Calculated properties

r²SCAN run on indium zinc oxide (amorphous, 1 In per 5 Zn), Zn atom (bonded to 4 O; 3.54 Å from the defect) at an O vacancy (charge 0; the missing O was bonded to 1 In and 3 Zn; nearest metals Zn at 1.7 Å, Zn at 1.9 Å, Zn at 2.0 Å, In at 2.6 Å and Zn at 3.1 Å) (remark: not checked against measurements; a learned potential made the glass; it may ionize in a larger cell; with the core hole its sign may differ) finished: initial-state chemical shift of the Zn 1s binding energy from its mean in the defect-free film = 0.16 eV, initial-state contribution to the Zn 1s binding energy shift, referenced to the same atom with no defect present = 0.04 eV
r²SCAN run on indium zinc oxide (amorphous, 1 In per 1 Zn), Zn atom (bonded to 4 O; 3.94 Å from the defect) at an O vacancy holding one H (charge +1; as H on metal; the missing O was bonded to 1 In and 3 Zn; nearest metals In at 1.8 Å, Zn at 2.1 Å, Zn at 2.3 Å, Zn at 3.1 Å and Zn at 3.3 Å) (remark: not checked against measurements; a learned potential made the glass; includes a lasting rearrangement of the glass; without the cell's charged background, about 0.2 eV higher per unit of positive charge; with the core hole its sign may differ) finished: initial-state chemical shift of the Zn 1s binding energy from its mean in the defect-free film = -0.07 eV, initial-state contribution to the Zn 1s binding energy shift, referenced to the same atom with no defect present = 0.07 eV
r²SCAN run on gallium zinc oxide (amorphous, 1 Ga per 5 Zn), Zn atom (bonded to 4 O; to 5 O without the defect; 2.29 Å from the defect) at an O vacancy holding one H (charge +1; as H on metal; the missing O was bonded to 5 Zn; nearest metals Zn at 1.9 Å, Zn at 2.3 Å, Zn at 2.3 Å, Zn at 2.4 Å and Zn at 2.7 Å) (remark: not checked against measurements; a learned potential made the glass; without the cell's charged background, about 0.2 eV higher per unit of positive charge; with the core hole its sign may differ) finished: initial-state chemical shift of the Zn 1s binding energy from its mean in the defect-free film = 0.18 eV, initial-state contribution to the Zn 1s binding energy shift, referenced to the same atom with no defect present = 0.45 eV